Crystal & Space group & System & observed & Method & Remark & Result \\
\hline
Mg4 N8 Si3 Sn1 & C2 & neutral tin on the magnesium site (site 1 of 3), 32-atom cell, μ$_{i}$ = μ$_{i}$(pure element) & - & PET-OMat-S (machine-learned potential) & - & energy of formation 3.9 eV \\
Cd1 Mg1 S2 & P4/mmm & - & - & r²SCAN+rVV10 & - & theoretical largest gap near E$_{F}$ 0.696 eV; theoretical E$_{LUMO}$ − E$_{HOMO}$ 0.696 eV \\
Al2 In1 Sb3 & Imm2 & - & - & r2SCAN meta-GGA & - & mean atomic volume 31 Å³ per atom \\
HgSe (mercury(II) selenide) & P3$_{2}$21 & (10$\bar{1}$0) surface plane, slab thickness = 8.7 Å & HgSe (F-43m): ionisation energy = 5.8 eV (photoelectric threshold) & GGA-PBE & - & VBM depth below vacuum 5.6 eV \\
Rb$_{2}$O (rubidium(I) oxide) & R$\bar{3}$m & (10$\bar{1}$1) surface plane, slab thickness = 14.6 Å & - & GGA-PBE & - & surface energy 0.2 J m⁻² \\
C3 Mo3 N1 Ti1 & P3m1 & - & - & r2SCAN meta-GGA & doubtful: it includes the strain energy of another functional's geometry & E$_{form}$ -0.3 eV per atom \\
Hf2 S8 Sn1 Ti1 & Cm & freestanding sheet, N = 2 layers & - & PBE+D3(BJ) & - & harmonic mean of the directional hole effective masses 0.397 m0 \\
Ag2 Ba1 S2 (11$\bar{2}$0) surface & P$\bar{3}$m1 & slab thickness = 8.8 Å & - & GGA-PBEsol & - & theoretical energy band gap 1.0 eV \\
Cl5 K1 Na4 & C2/m & lithium at the sodium position (site 1 of 2), 1 in every 12 substituted & - & PBE+D3 & - & theoretical largest gap near E$_{F}$ 5.138 eV; theoretical E$_{LUMO}$ − E$_{HOMO}$ 5.138 eV \\
Cl12 Hf2 Ti1 Zr1 & P$\bar{3}$1m & - & - & PBE+D3(BJ) & - & density of states N(E) averaged over approximately E$_{F}$ ± 0.4 eV 0.304 states/eV per atom \\
C1 In2 S1 & R3m & neutral sulfur on the carbon site, periodic cell with 28 atoms & - & PBE+D4 & - & theoretical largest gap near E$_{F}$ 0.487 eV; theoretical E$_{LUMO}$ − E$_{HOMO}$ 0.487 eV \\
As3 In4 N1 (11$\bar{2}$0) surface & R3m & slab thickness = 4.1 Å & - & r2SCAN meta-GGA & doubtful: it includes the strain energy of another functional's geometry & surface energy 0.3 J m⁻² \\
Cd2 S1 Se1 (110) surface & P4/mmm & slab thickness = 11.0 Å & - & revPBE & - & VBM depth below vacuum 5.0 eV \\
epsilon-Ti2N & P42/mnm & (001) surface, 7.5 Å film & - & revPBE & - & vacuum work function 2.4 eV \\
Co3 Ru1 Si4 & R3 & platinum at the cobalt position, 1 in every 12 substituted & - & GGA-PBE & doubtful & density of states N(E) averaged over approximately E$_{F}$ ± 0.4 eV 0.482 states/eV per atom; spin polarisation in the vicinity of the Fermi level -22.48 % \\
Cd1 Mg1 Te3 Zn1 & P3m1 & neutral zinc on the cadmium site, 24-atom cell, μ$_{i}$ = μ$_{i}$(pure element) & - & DFT-LDA & doubtful: it includes the strain energy of another functional's geometry & energy of formation 0.1 eV \\